formula & symmetry & method & lowest optical phonon at the zone centre (negative if imaginary) [cm⁻¹] \\
\hline
HfMoTiO6 & P3m1 & MACE-MPA-0 (machine-learned potential) & -50.94 \\